Calculated properties

cubic BAs (F-43m), Mo on B's site, neutral, 1 unpaired electron; r2SCAN + T-matrix (remark: not checked against measurements; leaves out scattering by the defect's spin or reorientation; rough, as its electronic state depends on the k-points); frequency of the lowest phonon-scattering resonance, sharp or broad, determined from scattering phase shifts: 2.8 THz
single Mo adatom at an A step (with a square microfacet) of Pd(111); transition-state theory on r2SCAN+rVV10 with PBEsol's prefactor (remark: this method missed its lab check on barriers; the adatom is metastable, as it's lower once it enters or rearranges the surface; functionals disagree on its spin; the slab's magnetism may be an artefact); hopping rate per path along the step edge, at its foot, at 25 °C: 1.1 s⁻¹; hopping rate per path along the step edge, at its foot, at 100 °C: 370 s⁻¹; hopping rate per path along the step edge, at its foot, at 250 °C: 290000 s⁻¹; hopping rate per path along the step edge, at its foot, at 400 °C: 1.1e+07 s⁻¹